Calculated properties

Formula & System & Theory & Remark & IR intensity gain per cell, expressed as a single line of equal peak height [km/mol] \\
\hline
hydroxylated α-cristobalite SiO$_2$(101) (single silanols, 4.9 OH/nm²) & gain peak (mostly the C-H stretch of CH bonded to two O) in the infrared difference spectrum (after less before, reacting groups only, field normal to the surface, 20 cm-1 line width) of the step O-Ru(C5H5)* + HCOOH → O-Ru(O2CH)* + CpH (earlier: RuCp2 binds at O-H and loses Cp as CpH), in-plane cell area of 1.6 nm² & r2SCAN+rVV10 & not checked against measurements; the product may have lower forms & 7.1 \\